First-principles data

Calculations on a defect pair of a substitutional N impurity at the P site and a substitutional S impurity at the P site (NP–SP) in zinc-blende GaP (charge 0, spin 1/2, about Cs symmetry, nucleus: Ga with 1 N at 2.03 Å and 3 P at 2.39 to 2.42 Å, 3.28 Å from the atom with the most spin, mean of 2 alike) with PBEsol on HSE06 geometries (remark: this charge is never the stable one) yield a net unpaired spin inside the atomic Voronoi polyhedron of 0.033 electrons.
Calculations on a defect pair of a substitutional Hf impurity at the La site and a La-site vacancy (HfLa–VLa) in hexagonal La₂O₃ (charge +1, spin 1/2, about C1 symmetry, nucleus: La with 7 O at 2.28 to 2.80 Å, 4.0 Å from the atom with the most spin) with PBEsol on HSE06 geometries (remark: a lower, rearranged state exists) yield a net unpaired spin inside the atomic Voronoi polyhedron of -0.001 electrons.
With HSE06, we obtain for a defect pair of a substitutional La impurity at the Hf site and a substitutional P impurity at the Si site (LaHf–PSi) in zircon-type HfSiO₄ (charge -1, spin 1/2, about C1 symmetry, nucleus: La with 8 O at 2.31 to 2.49 Å, part of the defect, 3.84 Å from the atom with the most spin) (remark: this charge is never the stable one) a net unpaired spin inside the atomic Voronoi polyhedron of 0.001 electrons.
With HSE06, we obtain for a defect pair of a substitutional F impurity at the O site and a substitutional Zn impurity at the In site (FO–ZnIn) in bixbyite In₂O₃ (Ia3̄, no. 206) (charge +1, spin 1/2, on the In site with 6 O at a mean 2.19 Å, about C1 symmetry, nucleus: F with 3 In at 2.18 to 2.35 Å, part of the defect, 3.65 Å from the atom with the most spin) a net unpaired spin inside the atomic Voronoi polyhedron of -0.002 electrons and an atomic p spin population ρp (PAW sphere) of -0.001 electrons.
Calculations on a defect pair of a substitutional N impurity at the O site and a substitutional P impurity at the Si site (NO–PSi) in zircon (ZrSiO₄) (charge -1, spin 1/2, about C1 symmetry, nucleus: O with 1 Si at 1.61 Å and 2 Zr at 2.19 to 2.20 Å, 2.2 Å from the atom with the most spin) with r2SCAN on HSE06 geometries (remark: this charge is never the stable one) yield a net unpaired spin inside the atomic Voronoi polyhedron of 0.030 electrons.
With r2SCAN on HSE06 geometries, we obtain for a defect pair of a substitutional Ti impurity at the Hf site and an O interstitial (Ti(Hf)–Oᵢ) in monoclinic HfO₂ (charge -1, spin 1/2, about C1 symmetry, nucleus: O with 3 Hf at 2.05 to 2.10 Å, 4.43 Å from the atom with the most spin) (remark: this charge is never the stable one) a net unpaired spin inside the atomic Voronoi polyhedron of 0.022 electrons.
Calculations on a defect pair of a substitutional Cl impurity at the O site and a F interstitial (Cl(O)–Fᵢ) in monoclinic ZrO₂ (charge -1, spin 1/2, on the O site with 3 Zr at a mean 2.09 Å, about C1 symmetry, nucleus: Cl with 4 Zr at 2.48 to 2.85 Å, 5 O at 2.54 to 2.82 Å and 1 F at 2.55 Å, part of the defect, 2.48 Å from the atom with the most spin) with HSE06 yield a net unpaired spin inside the atomic Voronoi polyhedron of 0.016 electrons, a site-projected net spin of s character (PAW sphere) of -0.001 electrons, an atomic p spin population ρp (PAW sphere) of -0.005 electrons and a d-projected spin magnetization within the atom's PAW sphere of 0.005 electrons.
Calculations on a defect pair of a Sn substitutional and a Te substitutional (SnSi–TeSi) in c-Si (charge +1, spin 1/2, about C3v symmetry, nucleus: Sn with 3 Si at 2.51 to 2.52 Å and 1 Te at 2.83 Å, part of the defect, 4.35 Å from the atom with the most spin) with DD-PBE0 on HSE06 geometries (remark: probably depends on the cell's size) yield a net unpaired spin inside the atomic Voronoi polyhedron of 0.038 electrons.
With HSE06, we obtain for a defect pair of a Si antisite on the C site and an O interstitial (Si(C)–Oᵢ) in 4H-SiC (4H polytype, charge -1, spin 1/2, on the hexagonal site of C, about Cs symmetry, nucleus: Si with 3 C at 1.86 to 1.89 Å and 1 Si at 2.22 Å, 2.22 Å from the atom with the most spin) (remark: this charge is never the stable one) a net unpaired spin inside the atomic Voronoi polyhedron of 0.177 electrons, a site-projected net spin of s character (PAW sphere) of 0.021 electrons, an atomic p spin population ρp (PAW sphere) of 0.083 electrons and a d-projected spin magnetization within the atom's PAW sphere of 0.007 electrons.
With PBEsol on HSE06 geometries, we obtain for an In antisite on the P site (InP) in zinc-blende InP (charge +3, spin 1/2, about Cs symmetry, nucleus: In with 4 P at 2.54 to 2.57 Å, 6.52 Å from the atom with the most spin, mean of 2 alike) (remark: this charge is never the stable one) a net unpaired spin inside the atomic Voronoi polyhedron of 0.009 electrons.
Calculations on a defect pair of a substitutional Ti impurity at the Hf site and a substitutional Y impurity at the Zr site (TiHf–YZr) in ordered Hf₀.₅Zr₀.₅O₂ (Pc, no. 7) (polar orthorhombic phase, Hf and Zr in alternate (001) planes, charge 0, spin 1/2, about C1 symmetry, nucleus: Hf with 7 O at 2.09 to 2.25 Å, 2.11 Å from the atom with the most spin) with PBEsol on HSE06 geometries (remark: a lower, rearranged state exists) yield a net unpaired spin inside the atomic Voronoi polyhedron of -0.004 electrons.
Calculations on a substitutional Ir impurity at the Ti site (IrTi) in antiferrodistortive SrTiO₃ (charge 0, spin 1/2, about C1 symmetry, nucleus: Ti with 6 O at 1.88 to 2.03 Å, 3.91 Å from the atom with the most spin, mean of 2 alike) with PBEsol on HSE06 geometries (remark: some of the distortion may be the host's own) yield a net unpaired spin inside the atomic Voronoi polyhedron of 0.005 electrons.
Calculations on a defect pair of a substitutional F impurity at the O site and a substitutional Zr impurity at the Y site (FO–ZrY) in cubic Y₂O₃ (Ia3̄, no. 206) (charge +1, spin 1/2, on the Y site with 6 O at a mean 2.28 Å, about C1 symmetry, nucleus: Y with 6 O at 2.25 to 2.34 Å, 3.48 Å from the atom with the most spin) with DD-PBE0 on HSE06 geometries yield a net unpaired spin inside the atomic Voronoi polyhedron of 0.004 electrons.
With r2SCAN on HSE06 geometries, we obtain for a Se substitutional (SeC) in cubic diamond (C) (charge +1, spin 1/2, about Cs symmetry, nucleus: C with 4 C at 1.52 to 1.57 Å, 2.45 Å from the atom with the most spin, mean of 2 alike) a net unpaired spin inside the atomic Voronoi polyhedron of 0.022 electrons.
Calculations on a defect pair of a Ga antisite on the As site and a substitutional O impurity at the As site (GaAs–OAs) in cubic GaAs (charge 0, spin 1/2, about C1 symmetry, nucleus: Ga with 3 As at 2.44 to 2.49 Å and 1 Ga at 2.50 Å, 2.5 Å from the atom with the most spin) with DD-PBE0 on HSE06 geometries yield a net unpaired spin inside the atomic Voronoi polyhedron of 0.170 electrons.
Calculations on S on Ge's site next to a vacancy of Ge in diamond-cubic Ge (Fd-3m) (at the measured lattice, charge -1, spin 1/2, about Cs symmetry, nucleus: Ge with 4 Ge at 2.45 to 2.46 Å, 4.33 Å from the atom with the most spin, mean of 2 alike) with r2SCAN on HSE06 geometries (remark: probably depends on the cell's size; sensitive to the k-mesh) yield a net unpaired spin inside the atomic Voronoi polyhedron of 0.017 electrons.
Calculations on a defect pair of a substitutional Ga impurity at the Mg site and a substitutional Ti impurity at the Mg site (GaMg–TiMg) in rock-salt MgO (charge 0, spin 1/2, about C2v symmetry, nucleus: Ti with 6 O at 2.05 to 2.34 Å, part of the defect and with the most spin) with r2SCAN on HSE06 geometries (remark: this charge is never the stable one) yield a net unpaired spin inside the atomic Voronoi polyhedron of 0.973 electrons.
With HSE06, we obtain for a substitutional Pd impurity at the Sn site (PdSn) in rutile SnO₂ (charge +1, spin 1/2, about C2v symmetry, nucleus: Sn with 6 O at 2.06 to 2.13 Å, 4.84 Å from the atom with the most spin) a net unpaired spin inside the atomic Voronoi polyhedron of 0.000 electrons.
Calculations on a defect pair of a substitutional C impurity at the N site and a substitutional Mg impurity at the Si site (CN–MgSi) in β-Si₃N₄ (charge 0, spin 1/2, on the N site with 3 Si at a mean 1.73 Å, about C1 symmetry, nucleus: Si with 4 N at 1.71 to 1.89 Å, 2.68 Å from the atom with the most spin) with PBEsol on HSE06 geometries yield a net unpaired spin inside the atomic Voronoi polyhedron of 0.011 electrons.
With HSE06, we obtain for Pd on Si's site in zinc-blende SiGe (F-43m) (an ordered alloy, charge +1, spin 1/2, about C3v symmetry, nucleus: Ge with 4 Si at 2.40 Å, 3.86 Å from the atom with the most spin, mean of 3 alike) (remark: sensitive to the k-mesh) a net unpaired spin inside the atomic Voronoi polyhedron of 0.030 electrons, a site-projected net spin of s character (PAW sphere) of 0.003 electrons, an atomic p spin population ρp (PAW sphere) of 0.017 electrons and a d-projected spin magnetization within the atom's PAW sphere of 0.001 electrons.
With PBEsol on HSE06 geometries, we obtain for a defect pair of a substitutional Mg impurity at the Al site and a substitutional Y impurity at the Al site (MgAl–YAl) in corundum (Al₂O₃) (charge +2, spin 3/2, about C1 symmetry, nucleus: Y with 8 O at 2.07 to 3.00 Å, part of the defect, 3.05 Å from the atom with the most spin) a net unpaired spin inside the atomic Voronoi polyhedron of 0.021 electrons.
Calculations on a defect pair of a substitutional Al impurity at the Si site and a Li interstitial (Al(Si)–Liᵢ) in α-quartz SiO₂ (P3₂21, no. 154) (charge -1, spin 1/2, about C1 symmetry, nucleus: Al with 4 O at 1.70 to 1.76 Å and 1 Li at 2.56 Å, part of the defect, 5.06 Å from the atom with the most spin) with r2SCAN on HSE06 geometries (remark: this charge is never the stable one) yield a net unpaired spin inside the atomic Voronoi polyhedron of 0.000 electrons.
With HSE06, we obtain for Al on Ge's site next to N on O's site in rutile GeO2 (P42/mnm) (charge +1, spin 1/2, about C1 symmetry, nucleus: Ge with 5 O at 1.84 to 1.92 Å and 1 N at 1.94 Å, 1.94 Å from the atom with the most spin) (remark: this charge is never the stable one) a net unpaired spin inside the atomic Voronoi polyhedron of -0.005 electrons, a site-projected net spin of s character (PAW sphere) of -0.004 electrons, an atomic p spin population ρp (PAW sphere) of -0.007 electrons and a d-projected spin magnetization within the atom's PAW sphere of 0.001 electrons.